DFT results

| formula | symmetry | system | method | result |
|---|---|---|---|---|
| La2MoO5 | I4/m | (101)-oriented surface, terminated by O over La | r2SCAN+U | occupied surface-state level above the bulk VBM 0.32 eV; mean tensile surface stress (τ_11 + τ_22)/2 0.8 N/m |
| Y(SeO3)F | P21/m | (001)-oriented surface, terminated by YF over 2 O | r2SCAN | occupied surface-state level above the bulk VBM 0.57 eV; mean tensile surface stress (τ_11 + τ_22)/2 0.9 N/m |
| Y2ZnS4 | Pnma | (121)-oriented surface, terminated by half a plane of S over S, half a plane of S and S | r2SCAN | occupied surface-state level above the bulk VBM 0.55 eV; mean tensile surface stress (τ_11 + τ_22)/2 0.2 N/m |
| tungsten(VI) oxide (WO3) | Pbcn | (101)-oriented surface, terminated by 0.5 W (out of WO) over W0.5O (out of WO), 2 O, 2 O, WO, WO and 2 O | r2SCAN | occupied surface-state level above the bulk VBM 0.15 eV; mean tensile surface stress (τ_11 + τ_22)/2 2.3 N/m |
| orthorhombic strontium stannate | Pnma | (100)-oriented surface, terminated by O over SrSnO | r2SCAN | occupied surface-state level above the bulk VBM 0.47 eV; energy separation of unfilled surface states below the conduction-band bottom 0.16 eV; mean tensile surface stress (τ_11 + τ_22)/2 0.6 N/m |
| rhodochrosite (manganese(II) carbonate) | - | (10-14)-oriented surface, terminated by O over MnCO | r2SCAN+U | occupied surface-state level above the bulk VBM 0.23 eV; mean tensile surface stress (τ_11 + τ_22)/2 1.4 N/m |
| strontium peroxide (SrO2) | Pnma | (010)-oriented surface, terminated by SrO2 over SrO2 | r2SCAN | occupied surface-state level above the bulk VBM 0.37 eV; mean tensile surface stress (τ_11 + τ_22)/2 1.7 N/m |
| CaGe(PO4)2 | C2/m | (11-2)-oriented surface, terminated by O over O | r2SCAN | occupied surface-state level above the bulk VBM 0.49 eV; energy separation of unfilled surface states below the conduction-band bottom 0.30 eV; mean tensile surface stress (τ_11 + τ_22)/2 1.8 N/m |
| Ca2Hf7O16 | R-3 | (01-12)-oriented surface, terminated by O over O, O, Hf and Ca | r2SCAN | occupied surface-state level above the bulk VBM 0.56 eV; energy separation of unfilled surface states below the conduction-band bottom 0.52 eV; mean tensile surface stress (τ_11 + τ_22)/2 1.9 N/m |
| FeTiTaO6 | P42nm | (110) surface, ending in 3 O over Fe2Ti2Ta2O6 | r2SCAN+U | occupied surface-state level above the bulk VBM 0.27 eV; energy separation of unfilled surface states below the conduction-band bottom 0.38 eV; mean tensile surface stress (τ_11 + τ_22)/2 1.0 N/m |
| rubidium iron pyrophosphate (RbFeP2O7) | P21/c | (110)-oriented surface, terminated by O over half a plane of Rb2O2 and Rb | r2SCAN+U | occupied surface-state level above the bulk VBM 0.53 eV; energy separation of unfilled surface states below the conduction-band bottom 0.11 eV; mean tensile surface stress (τ_11 + τ_22)/2 0.9 N/m |
| rubidium pentasulfide (Rb2S5) | P212121 | (011)-oriented surface, terminated by half a plane of S over Rb2S2 | r2SCAN+rVV10 | occupied surface-state level above the bulk VBM 0.15 eV; mean tensile surface stress (τ_11 + τ_22)/2 0.1 N/m |
| gamma-boron | - | (010)-oriented surface, terminated by B (out of 3 B) over 2 B (out of 3 B), 2 B, 2 B, 2 B, 2 B, 3 B, 3 B and 2 B | r2SCAN | occupied surface-state level above the bulk VBM 0.74 eV; mean tensile surface stress (τ_11 + τ_22)/2 0.5 N/m |
| Cr2SiO4 | Fddd | (111) surface, ending in Cr over O | r2SCAN+U | occupied surface-state level above the bulk VBM 0.56 eV; energy separation of unfilled surface states below the conduction-band bottom 0.26 eV; mean tensile surface stress (τ_11 + τ_22)/2 -0.5 N/m |
| zinc oxalate (ZnC2O4) | P21/c | (001)-oriented surface, terminated by O over O and C | r2SCAN | occupied surface-state level above the bulk VBM 0.10 eV; mean tensile surface stress (τ_11 + τ_22)/2 0.6 N/m |
| Hg2GeO4 | Fddd | (111)-oriented surface, terminated by Hg over O | r2SCAN | occupied surface-state level above the bulk VBM 0.15 eV; mean tensile surface stress (τ_11 + τ_22)/2 -0.4 N/m |